Compound  Case  Functional  Remark  ¹¹¹Cd principal hyperfine coupling of smallest magnitude [MHz]  Intermediate-magnitude principal value of the ¹¹¹Cd hyperfine tensor [MHz]  Largest-magnitude principal value of the ¹¹¹Cd hyperfine tensor [MHz]
gallium nitride  Zn–Cd complex (Zn_Ga–Cd_Ga), charge -1, spin 1/2, about C1 symmetry, nucleus: Cd with 4 N at 2.15 to 2.22 Å, part of the defect, 2.22 Å from the atom with the most spin  HSE06  the isotropic part lacks core polarization  212  334  349